DFT results

We ran DFT (r2SCAN) on ScHfAu (C2/m) and found that its imaginary dielectric function ε_2 (interband only) at 0.5 eV is 80, its imaginary dielectric function ε_2 (interband only) at 0.75 eV is 46, its imaginary dielectric function ε_2 (interband only) at 1 eV is 32, its imaginary dielectric function ε_2 (interband only) at 1.25 eV is 26, its imaginary dielectric function ε_2 (interband only) at 1.5 eV is 21 and its imaginary dielectric function ε_2 (interband only) at 2 eV is 18.
When trigonal YSb4Te7 (No. 164) is calculated with r²SCAN+rVV10, the imaginary dielectric function ε_2 (interband only) at 3 eV is 21 and the imaginary dielectric function ε_2 (interband only) at 5 eV is 4.6.
We ran DFT (r2SCAN) on PdPt9Sn2 (P4/mmm) and found that its imaginary dielectric function ε_2 (interband only) at 3 eV is 16 and its imaginary dielectric function ε_2 (interband only) at 5 eV is 6.4.
When monoclinic Pt2RhSe6 (No. 12) is calculated with r²SCAN+rVV10, the imaginary dielectric function ε_2 (interband only) at 0.5 eV is 9.1, the imaginary dielectric function ε_2 (interband only) at 0.75 eV is 17, the imaginary dielectric function ε_2 (interband only) at 1 eV is 31, the imaginary dielectric function ε_2 (interband only) at 1.25 eV is 24, the imaginary dielectric function ε_2 (interband only) at 1.5 eV is 19 and the imaginary dielectric function ε_2 (interband only) at 2 eV is 20.
When Pt3Au5 (P2/m) is calculated with DFT (r2SCAN), the imaginary dielectric function ε_2 (interband only) at 3 eV is 8.9 and the imaginary dielectric function ε_2 (interband only) at 5 eV is 5.8.
When Ba4PI2Br (P2/m) is calculated with r²SCAN+rVV10, the imaginary dielectric function ε_2 (interband only) at 3 eV is 2.1 and the imaginary dielectric function ε_2 (interband only) at 5 eV is 2.8.
When monoclinic ScMg2Au8 (No. 12) is calculated with DFT (r2SCAN), the imaginary dielectric function ε_2 (interband only) at 0.5 eV is 70, the imaginary dielectric function ε_2 (interband only) at 0.75 eV is 44, the imaginary dielectric function ε_2 (interband only) at 1 eV is 46, the imaginary dielectric function ε_2 (interband only) at 1.25 eV is 45, the imaginary dielectric function ε_2 (interband only) at 1.5 eV is 34 and the imaginary dielectric function ε_2 (interband only) at 2 eV is 19.
We ran DFT (r2SCAN) on tetragonal VGa (No. 123) and found that its imaginary dielectric function ε_2 (interband only) at 3 eV is 17 and its imaginary dielectric function ε_2 (interband only) at 5 eV is 8.9.
We ran DFT (r2SCAN) on orthorhombic TaMnNiPt (No. 47) and found that its imaginary dielectric function ε_2 (interband only) at 0.5 eV is 30, its imaginary dielectric function ε_2 (interband only) at 0.75 eV is 25, its imaginary dielectric function ε_2 (interband only) at 1 eV is 29, its imaginary dielectric function ε_2 (interband only) at 1.25 eV is 36, its imaginary dielectric function ε_2 (interband only) at 1.5 eV is 38 and its imaginary dielectric function ε_2 (interband only) at 2 eV is 29.
When cubic TiCuAuAl (No. 216) is calculated with DFT (r2SCAN), the imaginary dielectric function ε_2 (interband only) at 3 eV is 12 and the imaginary dielectric function ε_2 (interband only) at 5 eV is 14.
We ran DFT (r2SCAN) on trigonal Ir2Al2Si (No. 164) and found that its imaginary dielectric function ε_2 (interband only) at 0.5 eV is 14, its imaginary dielectric function ε_2 (interband only) at 0.75 eV is 15, its imaginary dielectric function ε_2 (interband only) at 1 eV is 18, its imaginary dielectric function ε_2 (interband only) at 1.25 eV is 15, its imaginary dielectric function ε_2 (interband only) at 1.5 eV is 11 and its imaginary dielectric function ε_2 (interband only) at 2 eV is 5.8.
We ran DFT (r2SCAN) on monoclinic Rh2Cu5 (No. 15) and found that its imaginary dielectric function ε_2 (interband only) at 0.5 eV is 100, its imaginary dielectric function ε_2 (interband only) at 0.75 eV is 62, its imaginary dielectric function ε_2 (interband only) at 1 eV is 49, its imaginary dielectric function ε_2 (interband only) at 1.25 eV is 41, its imaginary dielectric function ε_2 (interband only) at 1.5 eV is 38 and its imaginary dielectric function ε_2 (interband only) at 2 eV is 26.
We ran DFT (r2SCAN) on Ca2Ir2Al3 (C2/m) and found that its imaginary dielectric function ε_2 (interband only) at 0.5 eV is 66, its imaginary dielectric function ε_2 (interband only) at 0.75 eV is 38, its imaginary dielectric function ε_2 (interband only) at 1 eV is 30, its imaginary dielectric function ε_2 (interband only) at 1.25 eV is 23, its imaginary dielectric function ε_2 (interband only) at 1.5 eV is 19 and its imaginary dielectric function ε_2 (interband only) at 2 eV is 10.
When Sn2GeSe3 (Immm) is calculated with r²SCAN+rVV10, the imaginary dielectric function ε_2 (interband only) at 3 eV is 21 and the imaginary dielectric function ε_2 (interband only) at 5 eV is 4.0.
We ran DFT (r2SCAN) on Mg6In12Sn (R-3m) and found that its imaginary dielectric function ε_2 (interband only) at 3 eV is 6.6 and its imaginary dielectric function ε_2 (interband only) at 5 eV is 1.3.
When tetragonal Hf4CoP (No. 124) is calculated with DFT (r2SCAN), the imaginary dielectric function ε_2 (interband only) at 3 eV is 16 and the imaginary dielectric function ε_2 (interband only) at 5 eV is 9.6.
We ran DFT (r2SCAN) on tetragonal Mg2NiCu (No. 123) and found that its imaginary dielectric function ε_2 (interband only) at 3 eV is 9.1 and its imaginary dielectric function ε_2 (interband only) at 5 eV is 4.2.
We ran DFT (r2SCAN) on tetragonal ZrCuSiAs (No. 129) and found that its imaginary dielectric function ε_2 (interband only) at 3 eV is 14 and its imaginary dielectric function ε_2 (interband only) at 5 eV is 13.
We ran DFT (r2SCAN) on monoclinic Ca3Ni2Ge4 (No. 12) and found that its imaginary dielectric function ε_2 (interband only) at 3 eV is 11 and its imaginary dielectric function ε_2 (interband only) at 5 eV is 7.0.
When rhombohedral LaMg2Au2Ge2 (No. 166) is calculated with DFT (r2SCAN), the imaginary dielectric function ε_2 (interband only) at 3 eV is 18 and the imaginary dielectric function ε_2 (interband only) at 5 eV is 7.2.
We ran DFT (r2SCAN) on rhombohedral La2CSe (No. 166) and found that its imaginary dielectric function ε_2 (interband only) at 3 eV is 4.8 and its imaginary dielectric function ε_2 (interband only) at 5 eV is 7.7.
When monoclinic Ba3Zn2In4 (No. 12) is calculated with DFT (r2SCAN), the imaginary dielectric function ε_2 (interband only) at 3 eV is 14 and the imaginary dielectric function ε_2 (interband only) at 5 eV is 3.6.
We ran DFT (r2SCAN) on tetragonal Ru3RhAl4 (No. 123) and found that its imaginary dielectric function ε_2 (interband only) at 0.5 eV is 60, its imaginary dielectric function ε_2 (interband only) at 0.75 eV is 20, its imaginary dielectric function ε_2 (interband only) at 1 eV is 7.9, its imaginary dielectric function ε_2 (interband only) at 1.25 eV is 6.2, its imaginary dielectric function ε_2 (interband only) at 1.5 eV is 5.6 and its imaginary dielectric function ε_2 (interband only) at 2 eV is 5.9.
We ran DFT (r2SCAN) on La2Ag3GaAl4 (P-4m2) and found that its imaginary dielectric function ε_2 (interband only) at 0.5 eV is 60, its imaginary dielectric function ε_2 (interband only) at 0.75 eV is 29, its imaginary dielectric function ε_2 (interband only) at 1 eV is 20, its imaginary dielectric function ε_2 (interband only) at 1.25 eV is 19, its imaginary dielectric function ε_2 (interband only) at 1.5 eV is 20 and its imaginary dielectric function ε_2 (interband only) at 2 eV is 20.